With r2SCAN+rVV10, we obtain for Bi2 Cl12 Cs4 Cu1 [C2/m, No. 12] a formation energy from the elements of -1.71 eV atom⁻¹.